{"formula": "hexagonal tungsten carbide (WC)", "sg": "P-6m2", "case": "Fe_i defect", "xc": "r²SCAN", "Bader charge on Fe [e]": -0.13, "atomic magnetic moment of iron [μB]": 0.84, "V_rel [Å³]": 13.6, "shortest Fe-C interatomic distance [Å]": 1.84, "shortest Fe-W interatomic distance [Å]": 2.32}